{"compound": "CsFeTiO4", "space_group": "Ima2", "method": "r2SCAN meta-GGA", "site magnetic moment (max.) [Bohr magnetons]": 3.51, "magnetisation μ_0M [T]": 0.00, "energy by which FM order is favored over the best competing order [meV per magnetic atom]": -310}
{"compound": "tetragonal ThRh4B4", "space_group": "P4_2/nmc", "method": "r2SCAN meta-GGA", "E_f [eV atom⁻¹]": -0.63}
{"compound": "rhombohedral ordered Ba0.5Ca0.5Te", "space_group": "R-3m", "method": "DFT (PBE)", "theoretical VBM–CBM gap [eV]": 1.49}
{"compound": "tetragonal Al2Te5", "space_group": "I4/m", "method": "r²SCAN+rVV10", "net spin moment [μB/atom]": 0.00}